Computed values

Q: What does hybrid DFT (HSE06) give for the (100) facet of copper zinc oxide (Cu2ZnO3) (#59) (7.8 Å film)?
A: The theoretical VBM–CBM gap is 0.52 eV.

Task: estimate the PBEsol+D3(BJ) result for an I substitutional on Te (ITe) in potassium thallium telluride (KTlTe2) (#140) (1 in 16) (remark: doubtful: it includes the strain energy of another functional's geometry).
Answer: substitution energy E_sub -1.61 eV

Task: estimate the DFT (r2SCAN) result for a neutral Al interstitial (Al_i) in Sr-Mg-Al compound SrMgAl3 (#119) (45-atom cell).
Answer: maximum host-atom displacement 0.806 angstrom

Task: estimate the DFT (r2SCAN) result for an Al substitutional on Zn (AlZn) in strontium ruthenium zinc oxide (Sr2RuZnO6) (#12) (1 in 4).
Answer: cell parameter a 9.584 angstrom, cell length b 5.525 angstrom, c lattice constant 5.571 angstrom, average nearest-neighbor distance at the 6-coordinate dopant site 1.934 angstrom and relative change in volume per atom -1.679 %

Task: estimate the hybrid DFT (HSE06) result for a Mn substitutional on Sn (MnSn) in silver copper tin selenide (AgCu2SnSe4) (#121) (1 in 4).
Answer: total magnetization of the cell 0.342 Bohr magnetons and largest local spin magnetic moment μ_spin 4.167 Bohr magnetons

Q: What does PET-OMat-S (machine-learned potential) give for the V-Pd-Ag-Au compound V4Pd4AgAu3 (#5)?
A: The volume per atom is 15.2 Å³/atom.

Q: What does SG4 give for a Pd substitutional on Cu (PdCu) (site 2 of 3) in Mo-Cu compound MoCu5 (#123) (1 in 45) (remark: doubtful: it includes the strain energy of another functional's geometry)?
A: The substitution energy E_sub is -0.21 eV.

Task: estimate the PET-MAD-S 1.6 (machine-learned potential) result for Li2RaGeSe4 (#121).
Answer: GH 15.48 GPa, E_VRH 41.12 GPa, elastic constant C11 57.59 GPa, elastic constant C12 30.16 GPa, elastic constant C13 32.56 GPa and elastic constant C33 53.69 GPa

Task: estimate the BEEF-vdW result for a Ru substitutional on Fe (RuFe) in Mn-Fe-Co-Ni compound MnFe2Co2Ni7 (#123) (1 in 8).
Answer: density of electronic states g(E) within roughly 0.4 eV on either side of the Fermi level 0.907 states/eV per atom, electron spin polarization in an energy window around EF -26.27 %, total magnetization of the cell 62.47 Bohr magnetons and largest local spin magnetic moment μ_spin 3.272 Bohr magnetons

Q: What does DFT (r2SCAN) give for Zn5S2SeTe2 (#160)?
A: The hole eff. mass (directional harmonic avg.) is 0.312 m_0.

Task: estimate the DFT (r2SCAN) result for the (010) ordered Bi2Se0.5Te2.5 surface (#12) (4.3 Å film).
Answer: electron affinity χ 4.60 eV

Task: estimate the DFT (r2SCAN) result for La2Y2Sn2O (I4/mmm).
Answer: cell parameter a 4.689 angstrom and c lattice constant 17.19 angstrom